DFT results

We ran GGA-PBEsol on Ta on the Co site at the Σ11 (113)[1-10] symmetric tilt grain boundary in fluorite CoSi2 (Γ = 1/0.94 atoms/nm²) (remark: not checked against measurements; the fracture surfaces are metastable) and found that its Δ(2γ_int) per solute atom in the Rice-Wang model, solute in the as-cleaved position (negative = embrittling) is 0.60 eV.